Calculated properties

Formula; Symmetry; Case; Theory; Strain along the (0001) plane normal [%]
trigonal ordered Cd0.5Zn0.5O; P3m1; +1% (0001) biaxial strain; DFT (PBEsol); -0.996
WZ aluminum arsenide; -; -1.5% (0001) biaxial strain; DFT (PBEsol); 0.765
rhombohedral Sb2SSeTe; R3m; +0.75% (0001) biaxial strain; PBE+D3(BJ); -0.809
rhombohedral Hf2Mo3C5; R-3m; +2% (0001) biaxial strain; DFT (PBEsol); -2.455
hexagonal Pt3Pd3GeSi2; P-62m; +2.4% (0001) biaxial strain; r2SCAN meta-GGA; -3.837
trigonal NiZnInBi; P3m1; +1.5% (0001) biaxial strain; DFT (PBEsol); -0.973
hexagonal Ag2O; P-3m1; +3% biaxial strain in the (0001) plane; r2SCAN meta-GGA; -3.732
trigonal SrMg2N2; P-3m1; -3.6% (0001) biaxial strain; DFT (PBE); 2.107
rhombohedral ordered Cd0.4Hg0.4Zn0.2Te; R3m; -0.75% (0001) biaxial strain; DFT (PBE); 0.542
GaBP2; P3m1; +2% biaxial strain in the (0001) plane; DFT (PBEsol); -0.508
In2GaN3; P3m1; -1.5% biaxial strain in the (0001) plane; DFT (PBEsol); 0.997
MgCdS2; R-3m; +1.5% biaxial strain in the (0001) plane; DFT (PBE); -1.071
SnC; R3m; -1.5% biaxial strain in the (0001) plane; DFT (PBE); 0.530
WZrS4; P-6m2; +3% biaxial strain in the (0001) plane; PBE+D3(BJ); -0.983
hexagonal ordered Hf0.5Zr0.5N; P-6m2; -1% (0001) biaxial strain; DFT (PBEsol); 0.513
trigonal HfSeS; P-3m1; -1.5% (0001) biaxial strain; PBE+D3(BJ); 0.610